compound & symmetry & theory & remark & net spin moment [μ_B/atom] \\
\hline
Li2C2 (dilithium acetylide) & Immm & r2SCAN+rVV10 & - & 0.0 \\
Y2ZnGe3 & P6/mmm & r²SCAN & - & 0.0 \\
CoF2 (cobaltous fluoride) & Pa-3 & r²SCAN & - & 0.0 \\
AlSi3C3N & R3m & r2SCAN+rVV10 & - & 0.0 \\
HfGeO4 (hafnium germanate) & I4_1/amd & r²SCAN & - & 0.0 \\
perovskite cadmium metastannate & - & r²SCAN & - & 0.0 \\
Tl2Ni2O7 & Imma & r2SCAN+U & - & 0.0 \\
CsI2Cl5 & P2_1/m & r2SCAN+rVV10 & - & 0.0 \\
K4Na3LiSi8 & P2_1/c & r²SCAN & - & 0.0 \\
TiPdPb & F-43m & r2SCANh & - & 0.0 \\
LuY6SbSe7 & F-43m & r²SCAN & - & 0.0 \\
WSiP3 & P-3m1 & rev-vdW-DF2 & - & 0.0 \\
Na4Al2TaNbO10 & P2_1 & r²SCAN & - & 0.0 \\
Cr3Te2Se2 & P-3m1 & r2SCAN+rVV10 & the magnetic order is undecided & 1.4 \\
V2O3F & Cmcm & r2SCAN+U & - & 0.5 \\
MgAuInS3 & R3m & HSEsol & - & 0.0 \\
ScHf3B8 & P6/mmm & r²SCAN & - & 0.0 \\
ordered Mg0.2Zn0.8Se & P3m1 & HSE06 & - & 0.0 \\
marcasite-type osmium diantimonide & - & r2SCAN+rVV10 & - & 0.0 \\
ordered Ge0.5Si0.5F3 & C2/c & r2SCAN+rVV10 & - & 0.0 \\
ZrNb2C3 & P4/nmm & r²SCAN & - & 0.0 \\
Li3Ba2NbN4 & C2/c & r²SCAN & - & 0.0 \\
MgCdZnAs2 & P3m1 & r²SCAN & - & 0.0 \\
NbIr2B2 & Imm2 & r²SCAN & - & 0.0 \\
ZnAlGeN3 & C222 & r²SCAN & - & 0.0 \\
LaSiO & Cmcm & r²SCAN & - & 0.0 \\
SrHo2Te3 & P6_3/mmc & r²SCAN & 4f moments left out & 0.0 \\
Hf3Nb5Cu3 & I4mm & r²SCAN & - & 0.0 \\
Mg5Ag5Sb & P3m1 & r2SCAN+rVV10 & - & 0.0 \\
Bi2MnTiO6 & P2_1 & r²SCAN & - & 0.0 \\
Ag2HgSnS4 & I-42m & r2SCAN+rVV10 & - & 0.0 \\
Sc4AsSe3 & I4/mmm & r²SCAN & - & 0.0 \\